DFT results

PBEsol on HSE06 geometries gives S on Si's site next to interstitial O in diamond cubic Si (Fd-3m) (charge +1, spin 1/2, about C1 symmetry, nucleus: Si with 4 Si at 2.35 to 2.36 Å, 3.66 Å from the atom with the most spin) (remark: the isotropic part lacks core polarization) an isotropic ²⁹Si hyperfine coupling a of -22.4 MHz and an axial ²⁹Si hyperfine coupling b (A∥ = a + 2b) of -1.82 MHz.